Relaxed structures from a DFT study of interstitial V at the Lomer edge dislocation in Si (Fd-3m)

They can include metastable forms and reference structures, such as a clean host or a free molecule. Learned potentials proposed many of the starting structures, and made any amorphous part.

The defect in the dipole's cell (Si560V, net moment 1 μB), relaxed in r2SCAN:
561
Lattice="19.118 -19.3038 -1.9265 19.1181 19.3038 1.9234 0 0 15.3992" pbc="T T T"
Si 19.196 -17.248 -0.002
Si 21.214 -15.866 -0.002
Si 17.386 -15.84 -0.002
Si 15.893 -11.678 -0.001
Si 19.628 -11.74 -0.002
Si 23.47 -11.734 -0.003
Si 12.123 -11.557 -0.001
Si 25.451 -10.37 -0.002
Si 14.048 -10.293 -0.001
Si 17.783 -10.318 -0.002
Si 21.552 -10.347 -0.002
Si 8.274 -6.47 -0.001
Si 12.116 -6.471 -0.002
Si 15.828 -6.307 -0.001
Si 19.53 -6.198 -0.004
Si 23.401 -6.168 -0.002
Si 27.355 -6.041 -0.005
Si 31.276 -6.039 -0.005
Si 10.195 -5.237 -0.001
Si 6.491 -5.021 -0.001
Si 13.9 -5.021 -0.002
Si 17.582 -4.814 -0.002
Si 21.396 -4.814 -0.007
Si 25.298 -4.745 -0.002
Si 33.334 -4.737 -0.003
Si 29.317 -4.581 -0.006
Si 9.006 -1.243 -0.001
Si 11.388 -1.242 -0.001
Si 5.412 -0.764 0
Si 14.982 -0.762 -0.002
Si 1.54 -0.708 0
Si 18.853 -0.704 0
Si 22.72 -0.666 -0.004
Si 35.904 -0.666 -0.004
Si 26.647 -0.565 -0.007
Si 31.967 -0.547 -0.004
Si 18.848 -18.591 1.923
Si 17.577 -14.485 1.923
Si 21.394 -14.496 1.923
Si 19.53 -13.107 1.923
Si 23.396 -13.136 1.922
Si 15.825 -12.991 1.923
Si 10.193 -9.009 1.924
Si 14.05 -9.008 1.923
Si 17.784 -8.982 1.923
Si 21.554 -8.956 1.923
Si 25.452 -8.935 1.922
Si 29.314 -8.928 1.922
Si 8.261 -7.745 1.924
Si 12.126 -7.745 1.923
Si 15.895 -7.621 1.923
Si 19.63 -7.562 1.923
Si 23.473 -7.57 1.923
Si 27.379 -7.484 1.922
Si 10.197 -3.991 1.924
Si 6.585 -3.72 1.924
Si 13.809 -3.719 1.923
Si 17.395 -3.456 1.923
Si 21.215 -3.448 1.916
Si 25.182 -3.347 1.923
Si 33.463 -3.34 1.923
Si 29.318 -3.114 1.913
Si 8.508 -2.476 1.923
Si 11.886 -2.476 1.924
Si 4.987 -2.097 1.924
Si 15.406 -2.095 1.923
Si 19.204 -2.047 1.924
Si 23.067 -2.048 1.899
Si 35.568 -2.019 1.921
Si 27.076 -1.888 1.923
Si 31.565 -1.895 1.919
Si 7.941 1.896 1.924
Si 12.454 1.897 1.923
Si 3.938 2.022 1.924
Si 16.456 2.027 1.922
Si 20.319 2.067 1.916
Si 24.025 2.098 1.922
Si 34.516 2.102 1.92
Si 27.636 2.443 1.879
Si 30.996 2.496 1.902
Si 10.197 3.111 1.923
Si 6.045 3.343 1.924
Si 14.348 3.347 1.923
Si 18.296 3.447 1.921
Si 22.102 3.514 1.915
Si 25.673 3.718 1.86
Si 32.925 3.733 1.916
Si 29.29 3.997 1.921
Si 8.259 7.483 1.924
Si 12.131 7.484 1.924
Si 16.034 7.573 1.923
Si 19.868 7.576 1.92
Si 23.613 7.619 1.929
Si 27.373 7.745 1.93
Si 10.196 8.926 1.924
Si 14.056 8.937 1.923
Si 17.947 8.968 1.922
Si 21.721 8.984 1.925
Si 25.452 9.01 1.925
Si 29.308 9.009 1.926
Si 23.681 12.997 1.922
Si 16.108 13.141 1.923
Si 19.975 13.111 1.923
Si 18.111 14.5 1.923
Si 21.927 14.49 1.923
Si 19.196 -17.248 3.848
Si 21.214 -15.866 3.847
Si 17.386 -15.841 3.848
Si 15.893 -11.679 3.848
Si 19.628 -11.74 3.848
Si 23.47 -11.734 3.847
Si 12.123 -11.557 3.848
Si 25.451 -10.37 3.847
Si 14.048 -10.294 3.847
Si 17.783 -10.318 3.848
Si 21.552 -10.347 3.847
Si 8.274 -6.47 3.849
Si 12.116 -6.47 3.849
Si 15.829 -6.308 3.848
Si 19.533 -6.195 3.848
Si 23.402 -6.168 3.847
Si 27.356 -6.036 3.847
Si 31.273 -6.033 3.847
Si 10.195 -5.237 3.849
Si 6.491 -5.021 3.849
Si 13.9 -5.021 3.849
Si 17.583 -4.814 3.848
Si 21.401 -4.81 3.848
Si 25.297 -4.744 3.847
Si 33.335 -4.737 3.847
Si 29.315 -4.568 3.847
Si 9.005 -1.243 3.848
Si 11.387 -1.243 3.849
Si 5.412 -0.764 3.849
Si 14.977 -0.762 3.848
Si 22.601 -0.765 3.848
Si 1.539 -0.708 3.849
Si 18.838 -0.701 3.848
Si 35.902 -0.665 3.846
Si 26.657 -0.564 3.846
Si 31.965 -0.55 3.847
Si 7.547 0.546 3.849
Si 12.845 0.546 3.848
Si 24.36 0.646 3.849
Si 3.604 0.669 3.849
Si 16.782 0.674 3.848
Si 20.641 0.729 3.848
Si 34.094 0.77 3.846
Si 28.192 1.179 3.847
Si 30.558 1.278 3.848
V 25.939 2.271 3.848
Si 10.195 4.572 3.849
Si 6.171 4.741 3.849
Si 14.217 4.743 3.849
Si 18.104 4.813 3.848
Si 21.888 4.841 3.848
Si 25.597 4.998 3.847
Si 33.015 5.025 3.847
Si 29.307 5.235 3.847
Si 8.233 6.035 3.849
Si 12.156 6.036 3.849
Si 16.106 6.172 3.849
Si 19.953 6.217 3.848
Si 23.667 6.29 3.848
Si 27.382 6.454 3.847
Si 31.229 6.47 3.847
Si 21.722 10.323 3.847
Si 25.455 10.297 3.848
Si 14.056 10.371 3.849
Si 17.95 10.355 3.848
Si 16.033 11.74 3.849
Si 19.876 11.744 3.848
Si 23.611 11.684 3.847
Si 12.131 11.822 3.849
Si 22.118 15.846 3.848
Si 18.292 15.87 3.848
Si 20.309 17.252 3.848
Si 18.849 -18.592 5.773
Si 17.579 -14.485 5.773
Si 21.395 -14.496 5.772
Si 19.531 -13.107 5.772
Si 23.397 -13.136 5.772
Si 15.829 -12.988 5.775
Si 10.191 -9.014 5.771
Si 14.049 -9.009 5.773
Si 17.784 -8.983 5.773
Si 21.553 -8.956 5.772
Si 25.452 -8.935 5.772
Si 29.314 -8.928 5.772
Si 8.261 -7.747 5.773
Si 12.124 -7.748 5.772
Si 15.894 -7.622 5.773
Si 19.629 -7.562 5.773
Si 23.473 -7.571 5.772
Si 27.379 -7.484 5.772
Si 10.197 -3.991 5.773
Si 6.585 -3.72 5.774
Si 13.809 -3.719 5.773
Si 17.395 -3.456 5.772
Si 21.215 -3.448 5.779
Si 25.182 -3.346 5.771
Si 33.462 -3.339 5.771
Si 29.317 -3.114 5.78
Si 8.508 -2.476 5.773
Si 11.886 -2.476 5.774
Si 4.987 -2.097 5.774
Si 15.407 -2.095 5.772
Si 19.204 -2.047 5.772
Si 23.068 -2.048 5.796
Si 35.568 -2.018 5.771
Si 27.075 -1.888 5.771
Si 31.565 -1.895 5.774
Si 7.941 1.896 5.774
Si 12.454 1.897 5.774
Si 3.938 2.022 5.774
Si 16.456 2.026 5.774
Si 20.319 2.068 5.78
Si 24.023 2.098 5.774
Si 34.516 2.102 5.772
Si 27.636 2.444 5.815
Si 30.996 2.496 5.792
Si 10.197 3.112 5.774
Si 6.045 3.343 5.774
Si 14.348 3.346 5.774
Si 18.295 3.447 5.775
Si 22.101 3.516 5.782
Si 25.672 3.718 5.835
Si 32.925 3.733 5.778
Si 29.291 3.997 5.773
Si 8.259 7.483 5.774
Si 12.131 7.484 5.774
Si 16.034 7.573 5.774
Si 19.868 7.576 5.776
Si 23.612 7.619 5.766
Si 27.373 7.744 5.765
Si 10.195 8.927 5.774
Si 14.056 8.937 5.774
Si 17.947 8.968 5.775
Si 21.721 8.984 5.77
Si 25.452 9.01 5.77
Si 29.308 9.009 5.768
Si 23.681 12.997 5.772
Si 16.109 13.141 5.774
Si 19.975 13.111 5.773
Si 18.111 14.5 5.773
Si 21.928 14.49 5.773
Si 19.199 -17.248 7.698
Si 21.216 -15.866 7.697
Si 17.39 -15.841 7.698
Si 15.895 -11.677 7.7
Si 19.628 -11.739 7.697
Si 23.471 -11.734 7.697
Si 12.124 -11.556 7.699
Si 25.451 -10.37 7.697
Si 10.192 -10.292 7.699
Si 14.049 -10.293 7.698
Si 17.785 -10.317 7.699
Si 21.553 -10.346 7.697
Si 8.274 -6.471 7.698
Si 12.115 -6.472 7.697
Si 15.828 -6.308 7.697
Si 19.53 -6.198 7.699
Si 23.401 -6.168 7.696
Si 27.355 -6.041 7.699
Si 31.276 -6.038 7.699
Si 10.195 -5.237 7.698
Si 6.491 -5.021 7.698
Si 13.899 -5.022 7.697
Si 17.582 -4.814 7.697
Si 21.396 -4.814 7.703
Si 25.298 -4.745 7.696
Si 33.334 -4.736 7.696
Si 29.317 -4.581 7.699
Si 9.006 -1.243 7.698
Si 11.388 -1.243 7.699
Si 5.412 -0.764 7.699
Si 14.982 -0.762 7.698
Si 1.541 -0.708 7.699
Si 18.853 -0.704 7.697
Si 22.721 -0.667 7.699
Si 35.905 -0.666 7.696
Si 26.647 -0.565 7.701
Si 31.967 -0.547 7.697
Si 7.547 0.545 7.699
Si 12.847 0.546 7.698
Si 3.604 0.669 7.699
Si 16.79 0.671 7.698
Si 20.665 0.714 7.697
Si 24.531 0.764 7.685
Si 34.098 0.767 7.697
Si 28.128 1.197 7.72
Si 30.506 1.236 7.704
Si 10.195 4.573 7.699
Si 6.171 4.741 7.698
Si 14.218 4.743 7.699
Si 18.105 4.815 7.7
Si 21.901 4.841 7.712
Si 25.604 5.042 7.733
Si 33.02 5.031 7.702
Si 29.31 5.238 7.702
Si 8.233 6.035 7.699
Si 12.157 6.036 7.699
Si 16.107 6.172 7.7
Si 19.958 6.217 7.706
Si 23.664 6.318 7.698
Si 27.396 6.48 7.695
Si 31.231 6.473 7.697
Si 21.723 10.321 7.696
Si 25.455 10.295 7.696
Si 14.056 10.372 7.699
Si 17.95 10.355 7.7
Si 16.033 11.74 7.699
Si 19.878 11.743 7.697
Si 23.612 11.683 7.697
Si 12.131 11.822 7.698
Si 22.118 15.846 7.697
Si 18.291 15.871 7.698
Si 20.309 17.253 7.697
Si 18.849 -18.592 9.623
Si 17.579 -14.485 9.622
Si 21.395 -14.496 9.622
Si 19.532 -13.107 9.622
Si 23.397 -13.136 9.622
Si 15.826 -12.992 9.623
Si 10.193 -9.01 9.623
Si 14.05 -9.007 9.623
Si 17.784 -8.982 9.624
Si 21.553 -8.956 9.621
Si 25.451 -8.936 9.622
Si 29.314 -8.929 9.622
Si 8.262 -7.744 9.624
Si 12.126 -7.745 9.623
Si 15.895 -7.62 9.623
Si 19.629 -7.563 9.624
Si 23.472 -7.571 9.621
Si 27.379 -7.487 9.623
Si 10.196 -3.992 9.623
Si 6.585 -3.72 9.623
Si 13.808 -3.72 9.623
Si 17.394 -3.457 9.622
Si 21.218 -3.437 9.622
Si 25.163 -3.353 9.624
Si 33.461 -3.34 9.622
Si 29.312 -3.118 9.623
Si 8.508 -2.476 9.623
Si 11.885 -2.477 9.623
Si 4.987 -2.098 9.624
Si 15.405 -2.096 9.622
Si 19.203 -2.049 9.622
Si 23.062 -2.024 9.622
Si 35.568 -2.019 9.621
Si 27.055 -1.906 9.625
Si 31.565 -1.896 9.622
Si 7.941 1.896 9.623
Si 12.452 1.896 9.623
Si 3.939 2.022 9.624
Si 16.452 2.024 9.623
Si 20.305 2.054 9.622
Si 24.092 2.09 9.616
Si 34.521 2.101 9.621
Si 27.625 2.465 9.622
Si 31.003 2.477 9.624
Si 10.197 3.111 9.623
Si 6.045 3.343 9.623
Si 14.346 3.346 9.623
Si 18.291 3.442 9.623
Si 22.11 3.465 9.621
Si 25.699 3.701 9.632
Si 32.924 3.724 9.622
Si 29.308 3.986 9.622
Si 8.259 7.483 9.624
Si 12.131 7.484 9.623
Si 16.034 7.575 9.624
Si 19.867 7.577 9.629
Si 23.611 7.628 9.627
Si 27.376 7.749 9.627
Si 10.196 8.927 9.623
Si 14.056 8.938 9.624
Si 17.946 8.968 9.627
Si 21.719 8.988 9.623
Si 25.454 9.014 9.624
Si 23.681 12.997 9.621
Si 16.107 13.143 9.623
Si 19.976 13.111 9.622
Si 18.111 14.5 9.622
Si 21.928 14.49 9.622
Si 19.199 -17.248 11.547
Si 21.216 -15.866 11.547
Si 17.39 -15.841 11.547
Si 15.894 -11.678 11.546
Si 19.629 -11.739 11.547
Si 23.47 -11.734 11.547
Si 12.124 -11.556 11.547
Si 25.451 -10.371 11.547
Si 10.192 -10.292 11.548
Si 14.049 -10.293 11.547
Si 17.784 -10.318 11.547
Si 21.553 -10.346 11.547
Si 8.274 -6.47 11.55
Si 12.115 -6.471 11.549
Si 15.828 -6.307 11.548
Si 19.533 -6.193 11.547
Si 23.397 -6.171 11.547
Si 27.352 -6.041 11.547
Si 31.274 -6.038 11.547
Si 10.195 -5.237 11.549
Si 6.491 -5.021 11.549
Si 13.899 -5.022 11.549
Si 17.582 -4.813 11.547
Si 21.398 -4.806 11.547
Si 25.291 -4.75 11.547
Si 33.333 -4.737 11.547
Si 29.314 -4.578 11.547
Si 9.006 -1.243 11.548
Si 11.388 -1.243 11.548
Si 5.412 -0.764 11.549
Si 14.98 -0.763 11.547
Si 1.541 -0.708 11.549
Si 18.85 -0.707 11.548
Si 22.72 -0.672 11.547
Si 35.904 -0.666 11.546
Si 26.66 -0.551 11.547
Si 31.963 -0.546 11.547
Si 7.547 0.545 11.548
Si 12.846 0.546 11.548
Si 3.605 0.669 11.549
Si 16.788 0.671 11.547
Si 20.66 0.711 11.547
Si 24.527 0.761 11.548
Si 34.096 0.767 11.546
Si 28.125 1.233 11.546
Si 30.505 1.242 11.547
Si 10.196 4.572 11.548
Si 6.171 4.74 11.548
Si 14.218 4.742 11.548
Si 18.108 4.812 11.547
Si 21.92 4.818 11.548
Si 25.602 5.02 11.547
Si 33.016 5.024 11.546
Si 29.31 5.234 11.547
Si 8.234 6.035 11.548
Si 12.158 6.036 11.548
Si 16.109 6.171 11.548
Si 19.97 6.202 11.548
Si 23.675 6.308 11.547
Si 27.388 6.466 11.547
Si 31.23 6.47 11.546
Si 21.723 10.325 11.547
Si 25.455 10.299 11.547
Si 14.056 10.37 11.549
Si 17.947 10.36 11.548
Si 16.031 11.743 11.548
Si 19.876 11.746 11.548
Si 23.611 11.686 11.547
Si 12.132 11.818 11.549
Si 22.118 15.845 11.548
Si 18.292 15.87 11.548
Si 20.309 17.252 11.547
Si 18.849 -18.592 13.472
Si 17.579 -14.485 13.472
Si 21.395 -14.496 13.472
Si 19.532 -13.107 13.472
Si 23.397 -13.136 13.472
Si 15.829 -12.988 13.471
Si 10.191 -9.014 13.475
Si 14.049 -9.009 13.473
Si 17.783 -8.983 13.472
Si 21.553 -8.956 13.472
Si 25.451 -8.936 13.471
Si 29.314 -8.929 13.471
Si 8.261 -7.746 13.474
Si 12.124 -7.748 13.474
Si 15.894 -7.621 13.473
Si 19.628 -7.564 13.47
Si 23.472 -7.571 13.473
Si 27.379 -7.487 13.471
Si 10.196 -3.99 13.473
Si 6.585 -3.719 13.474
Si 13.809 -3.719 13.473
Si 17.394 -3.457 13.473
Si 21.218 -3.436 13.473
Si 25.163 -3.352 13.469
Si 33.461 -3.34 13.471
Si 29.312 -3.118 13.471
Si 8.508 -2.476 13.473
Si 11.885 -2.476 13.474
Si 4.987 -2.097 13.474
Si 15.406 -2.095 13.473
Si 19.203 -2.049 13.473
Si 23.061 -2.023 13.473
Si 35.568 -2.019 13.471
Si 27.055 -1.906 13.468
Si 31.565 -1.896 13.471
Si 7.941 1.896 13.473
Si 12.452 1.896 13.473
Si 3.939 2.022 13.474
Si 16.452 2.024 13.473
Si 20.305 2.054 13.472
Si 24.092 2.089 13.48
Si 34.521 2.101 13.47
Si 27.625 2.465 13.47
Si 31.003 2.477 13.47
Si 10.197 3.111 13.473
Si 6.045 3.343 13.473
Si 14.346 3.346 13.473
Si 18.29 3.443 13.473
Si 22.11 3.465 13.475
Si 25.699 3.701 13.462
Si 32.924 3.724 13.471
Si 29.308 3.986 13.471
Si 8.259 7.482 13.473
Si 12.132 7.483 13.473
Si 16.035 7.573 13.472
Si 19.867 7.577 13.466
Si 23.611 7.628 13.469
Si 27.376 7.749 13.467
Si 10.197 8.925 13.473
Si 14.057 8.935 13.472
Si 17.946 8.968 13.469
Si 21.719 8.988 13.471
Si 25.454 9.014 13.471
Si 23.681 12.997 13.473
Si 16.107 13.143 13.473
Si 19.976 13.111 13.473
Si 18.111 14.5 13.473
Si 21.928 14.49 13.473
Si 7.547 0.546 15.398
Si 12.847 0.546 15.398
Si 3.604 0.669 15.399
Si 16.789 0.672 15.397
Si 20.665 0.714 15.398
Si 24.531 0.764 15.411
Si 34.097 0.767 15.395
Si 28.127 1.198 15.373
Si 30.506 1.236 15.39
Si 10.196 4.572 15.398
Si 6.171 4.74 15.398
Si 14.218 4.743 15.398
Si 18.106 4.815 15.396
Si 21.901 4.841 15.385
Si 25.605 5.042 15.36
Si 33.02 5.031 15.391
Si 29.31 5.238 15.392
Si 8.234 6.035 15.398
Si 12.157 6.036 15.398
Si 16.107 6.172 15.397
Si 19.959 6.217 15.39
Si 23.665 6.318 15.397
Si 27.397 6.481 15.399
Si 31.232 6.473 15.396
Si 21.723 10.321 15.399
Si 25.455 10.295 15.398
Si 14.057 10.369 15.397
Si 17.95 10.355 15.396
Si 16.033 11.74 15.397
Si 19.878 11.743 15.398
Si 23.612 11.683 15.397
Si 12.133 11.818 15.397
Si 22.118 15.846 15.398
Si 18.291 15.87 15.398
Si 20.308 17.253 15.397
